Simulation summary

a dielectric-dependent hybrid + SOC gives the PbSnO3/SrZrO3 heterojunction on a (001) PbSnO3 substrate (remark: this method failed a lab check: barrier for electrons) a conduction band offset of the second layer with respect to the first layer of 1.866 eV.

HSE06 + SOC gives In0.5625Ga0.4375As/GaAs0.5Sb0.5 on InP(001) a conduction band offset of the second layer with respect to the first layer of 0.496 eV, a valence band offset of the first layer with respect to the second layer of -0.355 eV, a calculated energy gap of the first layer of 0.601 eV and a calculated energy gap of the second layer of 0.741 eV.

a dielectric-dependent hybrid + SOC predicts that KTa0.75Nb0.25O3/LaScO3 on KTa0.75Nb0.25O3(001) (remark: this method failed a lab check: barrier for electrons) has a conduction band offset of the second layer with respect to the first layer of 2.753 eV.

HSE06 + SOC gives the GaAs1−xPx (x = 0.5625)/Al0.1875Ga0.8125As0.875P0.125 heterojunction on a (110) AlP0.875Sb0.125 substrate a conduction band offset of the second layer with respect to the first layer of -0.062 eV, a valence band offset of the first layer with respect to the second layer of -0.180 eV, a calculated energy gap of the first layer of 1.999 eV and a calculated energy gap of the second layer of 1.758 eV.

HSE06 + SOC gives the GaP/AlAs1−xPx (x = 0.9375) heterojunction on a (001) GaP substrate a conduction band offset of the second layer with respect to the first layer of -0.613 eV, a valence band offset of the first layer with respect to the second layer of 0.530 eV, a calculated energy gap of the first layer of 2.218 eV and a calculated energy gap of the second layer of 2.135 eV.

HSE06 + SOC gives the AlAs1−xSbx (x = 0.875)/In0.1875Ga0.8125As0.125Sb0.875 heterojunction on a (001) GaSb substrate a conduction band offset of the second layer with respect to the first layer of -0.647 eV, a valence band offset of the first layer with respect to the second layer of -0.488 eV, a calculated energy gap of the first layer of 1.508 eV and a calculated energy gap of the second layer of 0.373 eV.

HSE06 + SOC predicts that Si0.5625Ge0.4375/Si0.40625Ge0.59375 on Si0.5Ge0.5(001) has a conduction band offset of the second layer with respect to the first layer of 0.140 eV, a valence band offset of the first layer with respect to the second layer of -0.140 eV, a calculated energy gap of the first layer of 0.955 eV and a calculated energy gap of the second layer of 0.955 eV.

HSE06 + SOC gives the Al0.1875Ga0.8125As0.5Sb0.5/GaAs1−xSbx (x = 0.625) heterojunction on a (001) InP substrate a conduction band offset of the second layer with respect to the first layer of -0.110 eV, a valence band offset of the first layer with respect to the second layer of -0.235 eV, a calculated energy gap of the first layer of 0.993 eV and a calculated energy gap of the second layer of 0.648 eV.